Calculated properties

According to DFT-LDA, Ga1 Ge1 S3 (space group #162) (remark: doubtful: it includes the strain energy of another functional's geometry) has a formation energy per atom of -0.5 eV atom⁻¹.
According to rev-vdW-DF2, Ti2PtGe2 (space group P4/mbm) (remark: doubtful: it includes the strain energy of another functional's geometry) has a formation energy per atom of -0.6 eV atom⁻¹.
According to r2SCAN meta-GGA, Ba3SrIn4P4 (space group I4mm) has a formation energy per atom of -0.9 eV atom⁻¹.
According to PET-OMat-S+D3(BJ) (machine-learned potential), Ag1 Ba2 Cu1 Sc2 Se6 (space group #6) has a formation energy per atom of -1.5 eV atom⁻¹.
At the MS0 level, a two-dimensional (2D) nanosheet of Pt1 Se3 Ta1 Te1 (space group #8) (1L nanosheet) (remark: doubtful: it includes the strain energy of another functional's geometry) shows a formation energy per atom of -0.4 eV atom⁻¹.
According to HSE06 hybrid DFT, ordered PbCd3Se2Te1.5S0.5 (space group #42) has a formation energy per atom of -0.6 eV atom⁻¹.
At the r²SCAN+D3(BJ) level, As2OS2 (space group C2/m) shows a formation energy per atom of -0.5 eV atom⁻¹.
At the mBEEF level, Ge5 Si6 Sn1 (space group #1) (remark: doubtful: it includes the strain energy of another functional's geometry) shows a formation energy per atom of 0.3 eV atom⁻¹.
According to GGA-PBEsol, Al1 C1 Ta2 (space group #160) has a formation energy per atom of -0.6 eV atom⁻¹.
At the rev-vdW-DF2 level, ordered GeGaBiSe0.25S0.75 (space group #156) shows a formation energy per atom of -0.2 eV atom⁻¹.
At the RPA@r²SCAN level, Li2MgCoF6 (space group R3) shows a formation energy per atom of -3.1 eV atom⁻¹.
At the MACE-MPA-0 (machine-learned potential) level, Co2 Ir3 Y1 (space group #65) shows a formation energy per atom of -0.3 eV atom⁻¹.
According to PET-OMat-S (machine-learned potential), Ca1 Ir1 Zn2 (space group #63) has a formation energy per atom of -0.4 eV atom⁻¹.
According to rev-vdW-DF2, Au5 Ca1 Ga2 (space group #71) (remark: doubtful: it includes the strain energy of another functional's geometry) has a formation energy per atom of -0.4 eV atom⁻¹.
At the rMS-RPBEl level, Gd1 Sb1 Sc1 (space group #129) (remark: doubtful: it includes the strain energy of another functional's geometry) shows a formation energy per atom of -0.9 eV atom⁻¹.
According to r2SCAN meta-GGA, Bi1 Ca1 Cu1 (space group #186) (remark: doubtful: it relaxed to a cell whose proportions differ from the given one's by over 8%) has a formation energy per atom of -0.6 eV atom⁻¹.
According to GGA-PBEsol, Co1 Pd2 Se4 (space group #12) has a formation energy per atom of -0.3 eV atom⁻¹.
At the DFT-LDA level, Bi2 Ca3 H1 Na1 (space group #71) (remark: doubtful: it includes the strain energy of another functional's geometry) shows a formation energy per atom of -0.9 eV atom⁻¹.
At the PET-OMat-S (machine-learned potential) level, MoRh2 (space group Pnma) shows a formation energy per atom of -0.3 eV atom⁻¹.
According to r²SCAN+D3(BJ)-ATM+SOC, Ca1 Ir1 Y1 (space group #216) (remark: doubtful: it includes the strain energy of another functional's geometry) has a formation energy per atom of -0.5 eV atom⁻¹.
According to r²SCAN+rVV10, Co6 Ni1 Ti5 (space group #71) (remark: doubtful: it includes the strain energy of another functional's geometry) has a formation energy per atom of -0.3 eV atom⁻¹.
At the MACE-MPA-0+D3(BJ) (machine-learned potential) level, ordered YSc0.5Ga0.5N2 (space group #12) shows a formation energy per atom of -1.4 eV atom⁻¹.
At the PET-OMAD-S (machine-learned potential) level, Ta2Mo3 (space group P4/mmm) shows a formation energy per atom of -0.1 eV atom⁻¹.
At the GGA-PBEsol level, O6 Sb1 Y3 (space group #148) shows a formation energy per atom of -3.0 eV atom⁻¹.
At the DFT-LDA level, LaSc5Zn4 (space group P4/mmm) (remark: doubtful: it includes the strain energy of another functional's geometry) shows a formation energy per atom of -0.3 eV atom⁻¹.
At the vdW-DF-cx level, Fe1 Hf2 Pt1 Sb2 (space group #122) (remark: doubtful: it includes the strain energy of another functional's geometry) shows a formation energy per atom of -0.7 eV atom⁻¹.
At the GGA-PBEsol level, F4 O3 Pu4 S1 (space group #121) shows a formation energy per atom of -3.1 eV atom⁻¹.
According to r2SCAN meta-GGA, Co1 Si2 Ti3 (space group #58) has a formation energy per atom of -0.7 eV atom⁻¹.
According to HSE06 hybrid DFT, Ti2W (space group I4/mmm) (remark: doubtful: it includes the strain energy of another functional's geometry) has a formation energy per atom of 0.1 eV atom⁻¹.
At the MACE-MPA-0 (machine-learned potential) level, Sr4SnO6 (space group R-3c) shows a formation energy per atom of -2.6 eV atom⁻¹.
According to r²SCAN+D3(BJ), a two-dimensional (2D) nanosheet of S10 Ta1 Zr4 (space group #12) (1L nanosheet) has a formation energy per atom of -1.7 eV atom⁻¹.
According to DFT-LDA, As1 Mg1 Ni6 P3 (space group #38) (remark: doubtful: it includes the strain energy of another functional's geometry) has a formation energy per atom of -0.5 eV atom⁻¹.